Computed values

Crystal	Space group	Theory	Result
Ba4LaMg5	P4/mmm	r2SCAN	main component Vzz of the EFG tensor at La 8.04 ×10²¹ V/m²; magnitude of e²qQ/h at the La site 40.0 MHz; max. NQR freq. (La) 8.58 MHz
Mo2IrPt	Pmm2	r2SCAN	main component Vzz of the EFG tensor at Ir 2.44 ×10²¹ V/m²; EFG asymmetry parameter η at the Ir site 0.81; magnitude of e²qQ/h at the Ir site 48.2 MHz; max. NQR freq. (Ir) 26.6 MHz; main component Vzz of the EFG tensor at Pt 13.8 ×10²¹ V/m²; EFG asymmetry parameter η at the Pt site 0.19
TlHgZrF7	Cmcm	r2SCAN	main component Vzz of the EFG tensor at Hg 15.1 ×10²¹ V/m²; EFG asymmetry parameter η at the Hg site 0.51; magnitude of e²qQ/h at the Hg site 142 MHz; max. NQR freq. (Hg) 73.8 MHz
Sc4PtGa3	P4/mmm	r2SCAN	main component Vzz of the EFG tensor at Pt -7.08 ×10²¹ V/m²; EFG asymmetry parameter η at the Pt site 0.00